trigonal Nb<sub>2</sub>SSe<sub>3</sub> (space group No. 156) by LDA => density of states within about 0.2 eV of the Fermi level 0.921 states/eV per atom
Ta3NbWMo3 (space group Cmm2), +1% biaxial strain in the (001) plane by r2SCAN+rVV10 => density of states within about 0.2 eV of the Fermi level 0.705 states/eV per atom
tetragonal FeRu (space group No. 123) by PBEsol (remark: doubtful) => density of states within about 0.2 eV of the Fermi level 1.347 states/eV per atom, mean Fermi velocity 4.440 10⁵ m/s
hexagonal Cu<sub>2</sub>H<sub>2</sub>Th (space group No. 191) by LDA => density of states within about 0.2 eV of the Fermi level 0.496 states/eV per atom
NbS<sub>4</sub>W, nanosheet by LDA (VWN) => density of states within about 0.2 eV of the Fermi level 0.458 states/eV per atom
monoclinic CGe<sub>2</sub>Si<sub>2</sub>Sn (space group No. 8), +3.38% shear strain between [001] and [010] by r2SCAN => density of states within about 0.2 eV of the Fermi level 0.114 states/eV per atom, energy relative to the unstrained cell 5.009 meV/atom, shear stress 2.524 GPa
tetragonal selenium dioxide (space group No. 136) by LDA (VWN) (remark: doubtful) => density of states within about 0.2 eV of the Fermi level 0.026 states/eV per atom
monoclinic FeMo<sub>3</sub>N<sub>4</sub> (space group No. 10) by PBEsol => density of states within about 0.2 eV of the Fermi level 0.604 states/eV per atom, spin polarisation near the Fermi level 2.78 %, largest spin moment on one atom 2.544 μB
tetragonal BrKNi<sub>2</sub>P (space group No. 107), at 2 GPa by LDA => density of states within about 0.2 eV of the Fermi level 0.691 states/eV per atom
orthorhombic B<sub>5</sub>CIn<sub>3</sub> (space group No. 38) by RPBE => density of states within about 0.2 eV of the Fermi level 0.239 states/eV per atom
cubic Li<sub>2</sub>PtSb (space group No. 216) by PBEsol => density of states within about 0.2 eV of the Fermi level 0.314 states/eV per atom, mean Fermi velocity 8.078 10⁵ m/s
CsCl-type CuZr, -0.5% uniaxial strain along [110] by PBEsol => density of states within about 0.2 eV of the Fermi level 1.341 states/eV per atom, mean Fermi velocity 3.066 10⁵ m/s, energy relative to the unstrained cell 0.020 meV/atom, uniaxial stress, positive in tension -0.254 GPa
FeB-type lanthanum monosilicide, at 2 GPa by PBE+D4 => density of states within about 0.2 eV of the Fermi level 0.817 states/eV per atom
orthorhombic chromium vanadate (space group No. 65) by PBE => density of states within about 0.2 eV of the Fermi level 0.341 states/eV per atom, spin polarisation near the Fermi level 96.32 %, largest spin moment on one atom 1.889 μB; vs experimental value: CrVO4 (Cmcm): ordered moment = 2.1 μB (for Cr, 4.2 K)
La2PtTiS6 (space group Fm-3m), on the lattice of La2NiTiS6 by PBE => density of states within about 0.2 eV of the Fermi level 0.396 states/eV per atom
monoclinic MoNW (space group No. 10) by r2SCAN => density of states within about 0.2 eV of the Fermi level 0.525 states/eV per atom
orthorhombic Fe<sub>5</sub>Ni (space group No. 65), +6.75% shear strain between [100] and [010] by PBEsol => density of states within about 0.2 eV of the Fermi level 0.916 states/eV per atom, spin polarisation near the Fermi level -47.80 %, largest spin moment on one atom 2.741 μB
hexagonal Br<sub>2</sub>InP<sub>2</sub>V (space group No. 187), -3% uniaxial strain along [1-100], other dimensions held by LDA => density of states within about 0.2 eV of the Fermi level 0.531 states/eV per atom, energy relative to the unstrained cell 5.524 meV/atom, uniaxial stress, positive in tension -2.776 GPa
rhombohedral AuIn<sub>2</sub>SbSn<sub>2</sub> (space group No. 160), -1.2% biaxial strain in the (0001) plane by rev-vdW-DF2 => density of states within about 0.2 eV of the Fermi level 0.449 states/eV per atom, mean in-plane stress, positive in tension -0.504 GPa
monoclinic AuCa<sub>6</sub>In (space group No. 12) by PBEsol => density of states within about 0.2 eV of the Fermi level 1.010 states/eV per atom
orthorhombic Ca<sub>2</sub>SbSn (space group No. 38), +0.8% biaxial strain in the (010) plane by revTPSS => density of states within about 0.2 eV of the Fermi level 0.558 states/eV per atom, mean Fermi velocity 4.937 10⁵ m/s
tetragonal Pd<sub>3</sub>V (space group No. 139), on the lattice of MnPd3 by LAK => density of states within about 0.2 eV of the Fermi level 0.673 states/eV per atom, spin polarisation near the Fermi level 31.05 %, largest spin moment on one atom 1.925 μB
trigonal BrMn<sub>2</sub>N (space group No. 156), on the lattice of Co2NBr by PBEsol => density of states within about 0.2 eV of the Fermi level 0.738 states/eV per atom, spin polarisation near the Fermi level 69.26 %
Ni2GeSi (space group P21), +2% biaxial strain in the (001) plane by PBEsol => density of states within about 0.2 eV of the Fermi level 0.374 states/eV per atom, energy relative to the unstrained cell 4.607 meV/atom, mean in-plane stress, positive in tension 3.051 GPa
SiC (space group Pm) by r2SCAN => density of states within about 0.2 eV of the Fermi level 0.174 states/eV per atom
rutile tungsten dioxide, +2.4% biaxial strain in the (001) plane, other dimensions held by LDA (remark: doubtful) => density of states within about 0.2 eV of the Fermi level 0.240 states/eV per atom
trigonal Pb<sub>2</sub>Te<sub>5</sub>V<sub>2</sub> (space group No. 164) by PBE => density of states within about 0.2 eV of the Fermi level 0.753 states/eV per atom, spin polarisation near the Fermi level 91.47 %, largest spin moment on one atom 2.153 μB
tetragonal CaPSY (space group No. 123), -2.4% biaxial strain in the (100) plane, other dimensions held by PBE => density of states within about 0.2 eV of the Fermi level 0.036 states/eV per atom
rhombohedral N<sub>5</sub>Nb<sub>2</sub>TiZr<sub>2</sub> (space group No. 166), on the lattice of Hf2Zr2TiN5 by rev-vdW-DF2 (remark: doubtful: the k-mesh, or the interpolation on it, may be too coarse) => density of states within about 0.2 eV of the Fermi level 0.389 states/eV per atom
Pb2SbVO6 (space group Amm2) by LAK => density of states within about 0.2 eV of the Fermi level 0.271 states/eV per atom, spin polarisation near the Fermi level 85.19 %, largest spin moment on one atom 1.615 μB
tetragonal IrNiRuSi<sub>6</sub> (space group No. 107), at 4.5 GPa by r2SCAN => density of states within about 0.2 eV of the Fermi level 0.387 states/eV per atom
tetragonal Ca<sub>2</sub>NbO<sub>6</sub>Ti (space group No. 123) by PBEsol => density of states within about 0.2 eV of the Fermi level 0.195 states/eV per atom